HfCl₂ [P6₃/mmc, No. 194]; rev-vdW-DF2; net spin moment 0.00 μB/atom
TaSbO₅ [Cc, No. 9]; TASK; calculated difference between the minimum direct gap and the fundamental gap with the TASK functional 0.00 eV
Os₄PrB₄ [P4₂/n, No. 86]; DFT-r2SCAN (remark: 4f moments left out); net spin moment 0.00 μB/atom
PaS [Fm-3m, No. 225]; DFT-r2SCAN; heat of formation -1.73 eV per atom
Mo₃Ga₄Mn₂BeZnO₁₆(10-12) surface [P3m1, No. 156]; DFT-r2SCAN (remark: may be polar); surface energy γ 1.32 J m-2
NiW2O6 [P42/mnm], temperature: 300; r2SCAN+U (remark: without scattering by spins); maximum directional κ_L at 300 K from the r2SCAN+U phonon Boltzmann transport equation 11.70 W/(m K); orientation-averaged κ_ph at 300 K with all elements monoisotopic (Boltzmann transport, r2SCAN with a Hubbard U correction) 10.77 W/(m K); a-axis lattice thermal conductivity κ_lat at 300 K (r2SCAN+U, phonon BTE) 11.70 W/(m K); b-axis lattice thermal conductivity κ_l at T = 300 K from Boltzmann transport theory at the r²SCAN+U level 11.70 W/(m K); phonon thermal conductivity in the c direction at 300 K from the BTE with r2SCAN+U force constants 8.65 W/(m K)
ordered Hf₀.₇₅Ti₀.₂₅Pt(321) surface [Im-3m, No. 229]; DFT-r2SCAN (remark: perhaps lowered by a distortion); surface energy γ 1.50 J m-2
ScYLi₂Ge₂ [P-4m2, No. 115]; DFT-HSE06; calculated minimum direct band gap 1.00 eV
Bi₃Ga₈Sb₅ [P1, No. 1]; r2SCAN+rVV10; mean atomic volume 29.6 Å³/atom
AgIr3O8 [P2]; DFT-r2SCAN; heat of formation -0.66 eV per atom
Mg₃Si₂Te₆ [R-3, No. 148]; r2SCAN+rVV10; mean atomic volume 28.7 Å³/atom
MoSi [P-6m2, No. 187]; DFT-r2SCAN; density 6.97 g/cm3; formation energy with respect to competing phases 171 meV/atom; cohesive energy 5.41 eV per atom; D(E_F) 0.37 per eV per atom
Cu₃AgNa₂O₆ [C2/m, No. 12]; r2SCAN+U; bulk modulus 89 GPa
SnCd₂GeP₄ [I-4, No. 82]; strained cells' stresses (r2SCAN); longitudinal (P-wave) modulus fed into AMSET 116 GPa
Bi₂AlNaK₂ [Ibam, No. 72]; r2SCAN+rVV10; mean atomic volume 33.6 Å³/atom
GaCoGe [F-43m, No. 216]; DFT-r2SCAN; hyperbolic bandwidth 0.00 eV; chroma 1; lightness L* 74; a* (+ red, − green) 0.00; yellowness (b*) -1; minimum plasma frequency over polarization directions 6.74 eV
Al₄Fe₂SrSi₂ [P4/mmm, No. 123]; DFT-r2SCAN; maximum magnetic moment on an individual atom 1.53 μB; μ_0M 0.00 T; magnitude of the spin polarization at the Fermi level 0.00 %; energy gain of the FM state over the most stable alternative spin configuration -73 meV per magnetic atom
Sn₅Ag₃P₆ [I-43m, No. 217]; DFT-r2SCAN; net spin moment 0.00 μB/atom
Ta₃MgCu₄O₁₂ [R3, No. 146], temperature: 300; Boltzmann equation in r2SCAN+U; average frequency-normalised phonon broadening at 300 K at the r2SCAN+U level 2.4 %; relative contribution of phonon coherences to the lattice thermal conductivity at 300 K (BTE, r2SCAN+U) 13.21 %
Al₄PtCo₃ [P4/mmm, No. 123], gap: HSE06; an index that was given by hand (remark: with an index that was given by hand); two-pitch best-focus delta of the mask 11.5 nm; layer thickness d (OD = 3, λ = 193 nm) 55 nm; photomask dense-line image contrast 93.4 %; film n at 193 nm 1.20; thin-film extinction coefficient (k) at λ = 193 nm 2.01
K₃SbSe₃ [P2₁3, No. 198], temperature: 600, bands: hse06, doping: 21; Boltzmann transport at a constant relaxation time (r2SCAN's bands fitted to HSE06's, with spin-orbit coupling); p-type Seebeck coefficient S (CRTA, p = 10²¹ cm⁻³, T = 600 K) 172 μV K⁻¹; hole conductivity effective mass at p = 10²¹ cm⁻³ and 600 K 13.23 m_e; hole complexity factor at 600 K and p = 10²¹ cm⁻³ 0.2; maximum p-type power factor at 600 K (τ = 10 fs) 6.5 μW/(cm K²); p-type PF_max (best axis, 600 K, τ = 10 fs) 6.5 μW/(cm K²); p-type power factor anisotropy at 600 K (best-axis peak over worst-axis value at the same doping) 1.0
GaLiO₂ [Cm, No. 8]; a calculation of effective masses (r2SCAN on HSE06's structure, without spin-orbit coupling); conduction-band density of states effective mass 0.50 m_e; m*_DOS,h 3.16 m_e; average hole effective mass 2.55 m_e; minimum CB to CB+1 separation ΔE_min around the CBM 0.48 eV; lightest principal electron mass 0.37 m_e; effective electron mass m_n* in the direction of largest mass 1.10 m_e
AgOCN [P2₁/m, No. 11]; DFT-HSE06; calculated band-gap energy 4.44 eV
Zr8O15 [P1], (001) surface; DFT-r2SCAN (remark: may be polar); surface energy γ 1.16 J m-2